According to Boltzmann equation in r2SCAN, BaZnOTe (No. 186) has a share of the lattice thermal conductivity that is tunnelling between modes at 300 K by the Boltzmann equation in r2SCAN of 1.30 %, a ratio of the best direction's lattice thermal conductivity to the worst's at 300 K by the Boltzmann equation in r2SCAN of 2.38, a lattice thermal conductivity in its worst direction at 300 K by the Boltzmann equation in r2SCAN of 2.25 W/(m K), a mean width of the phonons, as a share of their frequency, at 300 K by the Boltzmann equation in r2SCAN of 2.04 % and a mean lattice thermal conductivity in r2SCAN at 300 K of 4.32 W/(m K).
At the Boltzmann equation in r2SCAN level, Ti3GeO8 (No. 21) shows a share of the lattice thermal conductivity that is tunnelling between modes at 300 K by the Boltzmann equation in r2SCAN of 6.86 %, a ratio of the best direction's lattice thermal conductivity to the worst's at 300 K by the Boltzmann equation in r2SCAN of 1.46, a lattice thermal conductivity in its worst direction at 300 K by the Boltzmann equation in r2SCAN of 8.84 W/(m K), a mean width of the phonons, as a share of their frequency, in r2SCAN at 300 K of 2.6 % and a mean lattice thermal conductivity in r2SCAN at 300 K of 11.51 W/(m K).
At the Boltzmann equation in r2SCAN+rVV10 level, Mg2In2Se5 (No. 164) shows a share of the lattice thermal conductivity that is tunnelling between modes at 300 K by the Boltzmann equation in r2SCAN of 4.00 %, a lattice thermal conductivity in its worst direction at 300 K by the Boltzmann equation in r2SCAN of 0.93 W/(m K) and a mean width of the phonons, as a share of their frequency, at 300 K by the Boltzmann equation in r2SCAN of 3.50 %.
According to Boltzmann equation in r2SCAN, AgAlO2 (No. 194) has a share of the lattice thermal conductivity that is tunnelling between modes at 300 K by the Boltzmann equation in r2SCAN of 0.49 %, a ratio of the best direction's lattice thermal conductivity to the worst's at 300 K by the Boltzmann equation in r2SCAN of 1.14, a lattice thermal conductivity in r2SCAN at 300 K in the worst direction of 39.3 W/(m K), a mean width of the phonons, as a share of their frequency, at 300 K by the Boltzmann equation in r2SCAN of 0.85 % and a mean lattice thermal conductivity at 300 K by the Boltzmann equation in r2SCAN of 42.92 W/(m K).
At the Boltzmann equation in r2SCAN level, GaAl3P4 (No. 215) shows a share of the lattice thermal conductivity that is tunnelling between modes at 300 K by the Boltzmann equation in r2SCAN of 0.60 %, a ratio of the best direction's lattice thermal conductivity to the worst's at 300 K by the Boltzmann equation in r2SCAN of 1.00, a lattice thermal conductivity in its worst direction at 300 K by the Boltzmann equation in r2SCAN of 48.99 W/(m K), a mean width of the phonons, as a share of their frequency, at 300 K by the Boltzmann equation in r2SCAN of 0.36 % and a mean lattice thermal conductivity in r2SCAN at 300 K of 49.0 W/(m K).
According to Boltzmann equation in r2SCAN, CuPt-type InGaP2 has a share of the lattice thermal conductivity that is tunnelling between modes at 300 K by the Boltzmann equation in r2SCAN of 0.19 %, a ratio of the best direction's lattice thermal conductivity to the worst's at 300 K by the Boltzmann equation in r2SCAN of 1.08, a lattice thermal conductivity in its worst direction at 300 K by the Boltzmann equation in r2SCAN of 42.45 W/(m K), a mean width of the phonons, as a share of their frequency, at 300 K by the Boltzmann equation in r2SCAN of 0.49 % and a mean lattice thermal conductivity in r2SCAN at 300 K of 44.6 W/(m K).
According to Boltzmann equation in r2SCAN, NdAlGe (No. 109) has a share of the lattice thermal conductivity that is tunnelling between modes at 300 K by the Boltzmann equation in r2SCAN of 0.79 % and a mean width of the phonons, as a share of their frequency, at 300 K by the Boltzmann equation in r2SCAN of 0.65 %.
According to Boltzmann equation in r2SCAN, AlF3 (Cmcm) has a share of the lattice thermal conductivity that is tunnelling between modes at 300 K by the Boltzmann equation in r2SCAN of 8.51 %, a ratio of the best direction's lattice thermal conductivity to the worst's at 300 K by the Boltzmann equation in r2SCAN of 1.54, a lattice thermal conductivity in its worst direction at 300 K by the Boltzmann equation in r2SCAN of 8.71 W/(m K), a mean width of the phonons, as a share of their frequency, at 300 K by the Boltzmann equation in r2SCAN of 1.18 % and a mean lattice thermal conductivity in r2SCAN at 300 K of 10.73 W/(m K). As measured, AlF3 (phase not stated) has a thermal conductivity of 0.31 W/(m K) (cross-plane, 0.194-0.544 um film on sapphire).
According to Boltzmann equation in r2SCAN, MgZnO2 (No. 156) has a share of the lattice thermal conductivity that is tunnelling between modes at 300 K by the Boltzmann equation in r2SCAN of 0.24 %, a ratio of the best direction's lattice thermal conductivity to the worst's at 300 K by the Boltzmann equation in r2SCAN of 1.42, a lattice thermal conductivity in its worst direction at 300 K by the Boltzmann equation in r2SCAN of 36.08 W/(m K), a mean width of the phonons, as a share of their frequency, at 300 K by the Boltzmann equation in r2SCAN of 0.86 % and a mean lattice thermal conductivity in r2SCAN at 300 K of 46.24 W/(m K).
According to Boltzmann equation in r2SCAN+rVV10, chalcopyrite LiAlTe2 has a share of the lattice thermal conductivity that is tunnelling between modes at 300 K by the Boltzmann equation in r2SCAN of 1.52 %, a ratio of the best direction's lattice thermal conductivity to the worst's at 300 K by the Boltzmann equation in r2SCAN of 1.35, a lattice thermal conductivity in its worst direction at 300 K by the Boltzmann equation in r2SCAN of 5.61 W/(m K), a mean width of the phonons, as a share of their frequency, at 300 K by the Boltzmann equation in r2SCAN of 1.02 % and a mean lattice thermal conductivity at 300 K by the Boltzmann equation in r2SCAN of 6.26 W/(m K).
At the Boltzmann equation in r2SCAN level, AgAlTe2 (No. 122) shows a share of the lattice thermal conductivity that is tunnelling between modes at 300 K by the Boltzmann equation in r2SCAN of 4.89 %, a ratio of the best direction's lattice thermal conductivity to the worst's at 300 K by the Boltzmann equation in r2SCAN of 1.05, a lattice thermal conductivity in its worst direction at 300 K by the Boltzmann equation in r2SCAN of 1.59 W/(m K), a mean width of the phonons, as a share of their frequency, at 300 K by the Boltzmann equation in r2SCAN of 2.55 % and a mean lattice thermal conductivity at 300 K by the Boltzmann equation in r2SCAN of 1.64 W/(m K).
According to Boltzmann equation in r2SCAN, CuHgSI (No. 33) has a share of the lattice thermal conductivity that is tunnelling between modes at 300 K by the Boltzmann equation in r2SCAN of 31.89 %, a ratio of the best direction's lattice thermal conductivity to the worst's at 300 K by the Boltzmann equation in r2SCAN of 1.42, a lattice thermal conductivity in its worst direction at 300 K by the Boltzmann equation in r2SCAN of 0.30 W/(m K), a mean width of the phonons, as a share of their frequency, at 300 K by the Boltzmann equation in r2SCAN of 6.95 % and a mean lattice thermal conductivity in r2SCAN at 300 K of 0.381 W/(m K).